Calculated properties

Task: estimate the MACE-MPA-0 (machine-learned potential) result for Ru<sub>2</sub>Ni (#189).
Answer: formation energy 0.11 eV per atom

Q: What does r2SCAN give for PdPtNi<sub>2</sub>Ge<sub>2</sub> (#99)?
A: The formation energy is -0.41 eV per atom.

When BaSiO3 (P212121) is measured, the formation enthalpy is -1623.6 kJ/mol (298 K).
Task: estimate the PBEsol result for cubic perovskite BaSiO<sub>3</sub>.
Answer: formation energy -2.65 eV per atom

Task: estimate the SCAN result for CuIn<sub>4</sub> (#221) (remark: doubtful: it includes the strain energy of another functional's geometry).
Answer: formation energy 0.12 eV per atom

Task: estimate the optB86b-vdW result for A15 Mo<sub>3</sub>Pt.
Answer: formation energy -0.11 eV per atom

Task: estimate the MS-PBEl result for V<sub>3</sub>WGa<sub>2</sub>C<sub>2</sub> (#156).
Answer: formation energy -0.41 eV per atom

Q: What does r²SCAN+D3(BJ) give for TiS<sub>3</sub> (#11)?
A: The formation energy is -1.25 eV per atom.

Q: What does LDA give for InScB2N4 (I-42m) (remark: doubtful: it includes the strain energy of another functional's geometry)?
A: The formation energy is -0.74 eV per atom.

Q: What does LDA give for AlGa3N2As2 (P3m1)?
A: The formation energy is -0.34 eV per atom.

Q: What does PET-OMAD-S+D3(BJ) (machine-learned potential) give for ordered Sb<sub>2</sub>Se<sub>2</sub>Te<sub>0.5</sub>S<sub>0.5</sub> (#10)?
A: The formation energy is -0.22 eV per atom.

Task: estimate the HSE06 result for BeMn<sub>4</sub>Se<sub>2</sub>Te<sub>3</sub> (#8) (remark: not the ground state).
Answer: formation energy -0.77 eV per atom

Q: What does r2SCAN give for ordered Ga<sub>0.2</sub>In<sub>0.8</sub>N (#44)?
A: The formation energy is -0.17 eV per atom.

Q: What does TM give for TiTe<sub>3</sub> (#11) (remark: doubtful: it includes the strain energy of another functional's geometry)?
A: The formation energy is -0.57 eV per atom.

Task: estimate the r2SCAN result for GaB<sub>2</sub>As<sub>3</sub> (#156).
Answer: formation energy -0.03 eV per atom

Q: What does r²SCAN+SOC give for TiV<sub>2</sub>Si<sub>2</sub>C<sub>5</sub> (#156)?
A: The formation energy is -0.16 eV per atom.

Task: estimate the r2SCAN result for Sr<sub>2</sub>C<sub>3</sub> (#58).
Answer: formation energy -0.23 eV per atom